We ran ωB97X-D3(BJ) on gaseous BCl2(OH2)⁻ (singlet, in loosely held pieces, anion of: aquadichloroboron) and found that its d_min(B–Cl) is 1.863 Å and its B–O interatomic distance is 3.080 Å.
We ran ωB97X-D3(BJ) on gaseous BCl3⁺ (doublet, cation of: boron trichloride) and found that its shortest B–Cl bond length (central atom to ligand) is 1.661 Å, its longest B–Cl distance from the central atom to a ligand is 1.765 Å, its narrowest Cl–B–Cl angle is 95 degrees and its maximum bond angle θ(Cl-B-Cl) is 133 degrees.
We ran PBE0-D3(BJ) on gaseous [BCl2(OMe)]2 and found that its r_min(B–Cl), centre to ligand is 1.793 Å, its d_max(B-Cl), center to ligand is 1.806 Å, its interatomic distance between the central boron atom and the oxygen atom of the ligand is 1.520 Å, its IAO partial charge of the central B atom is 0.34 e, its Bader charge of the central B atom is 2.20 e and its interatomic distance between the two central atoms is 2.198 Å.
When gaseous BCl3(py)⁻ (doublet, anion of: trichloro(pyridine)boron) is calculated with ωB97X-D3(BJ), the shortest B–Cl bond length (central atom to ligand) is 1.860 Å, the longest B–Cl distance from the central atom to a ligand is 1.885 Å, the B–N interatomic distance is 1.518 Å, the narrowest Cl–B–Cl angle is 108 degrees, the maximum bond angle θ(Cl-B-Cl) is 109 degrees and the narrowest Cl–B–N angle is 110 degrees.